DFT results

When monoclinic Sr2CaIrS6 (P21/c) is calculated with DFT (r2SCAN), the calculated energy band gap is 0.00 eV.